ωB97X-D3(BJ) predicts that the reaction of In(CH3)2F with HF to form In(CH3)F2 and CH4 in the gas phase has a r(In–F) for the bond formed in the first product of 1.95 Å, a Mayer bond order of the new In-F bond in the first product of 0.84, a q_Hirshfeld(In) in product 1 of 0.81 e, a r(H–C) for the bond formed in the second product of 1.10 Å and a Mayer bond order of the second product's new hydrogen–carbon bond of 1.00.

ωB97X-D3(BJ) gives the reaction of In(CH3)F2 with HF to form InF3 and CH4 in the gas phase a r(In–F) for the bond formed in the first product of 1.92 Å, a Mayer bond order of the new In-F bond in the first product of 0.91, a q_Hirshfeld(In) in product 1 of 0.99 e, a r(H–C) for the bond formed in the second product of 1.10 Å and a Mayer bond order of the second product's new hydrogen–carbon bond of 1.00.